In2CuO4 in #227 / r2SCAN (remark: doubtful: a missing or small moment may come from starting with too little spin, or none) / density of states within about 0.4 eV of the Fermi level: 0.627 states/eV per atom
Co2Li9Ca in #191 / PBEsol / density of states within about 0.4 eV of the Fermi level: 0.741 states/eV per atom / spin polarisation near the Fermi level: -37.61 % / largest spin moment on one atom: 1.322 μB
W6C5 in #12, uniaxial [100] strain of +1.5% / rSCAN / density of states within about 0.4 eV of the Fermi level: 0.326 states/eV per atom
Al5Cu in #59, at 4.5 GPa / LAK / density of states within about 0.4 eV of the Fermi level: 0.356 states/eV per atom
HfTaNbN3 in Cm, +3.38% shear strain between [001] and [010] / PBE / density of states within about 0.4 eV of the Fermi level: 0.320 states/eV per atom / energy relative to the unstrained cell: 6.587 meV/atom / shear stress: 5.699 GPa
lacunar spinel GaMo4Se8 / PBE+rVV10L (remark: doubtful) / density of states within about 0.4 eV of the Fermi level: 0.370 states/eV per atom / spin polarisation near the Fermi level: -29.21 %
SnTi2WS8 in #12, uniaxial [001] strain of +2% / vdW-DF-cx / density of states within about 0.4 eV of the Fermi level: 0.388 states/eV per atom
FeNiO2 in C2/m / LDA (remark: doubtful) / density of states within about 0.4 eV of the Fermi level: 0.801 states/eV per atom